According to r2SCAN, Cu4O (Imma) (remark: the magnetic order is undecided) has a net magnetic moment μ of 0.0 μB per atom.